Calculated properties

When Ga2PN in P4/mmm (ε_biax = -2.4% in the (001) plane) is calculated with PBEsol, the volume is 13 Å³/atom.
When CsRbPdCuCl6 in I-4m2 is calculated with SevenNet-l3i5 (machine-learned potential), the highest zone-centre vibration of the computed cell is 362.4 cm⁻¹.
When Mg6La4CdAg in Fmm2 is calculated with r2SCAN, the volume is 27 Å³/atom.
When LiTaIrAl in F-43m (ε_biax = +3% in the (001) plane) is calculated with PBEsol, the energy relative to the unstrained cell is 20.93 meV/atom and the mean in-plane stress, positive in tension is 7.821 GPa.